{"formula": "monoclinic HfO2", "sg": "P21/c", "case": "Sr on Hf's site next to Zr on Hf's site, charge -1, spin 1/2, about C1 symmetry, nucleus: Sr with 7 O at 2.28 to 2.48 Å, part of the defect, 2.37 Å from the atom with the most spin", "xc": "hybrid DFT (HSE06)", "f-electron spin density integrated over the atomic PAW sphere [electrons]": 0.002}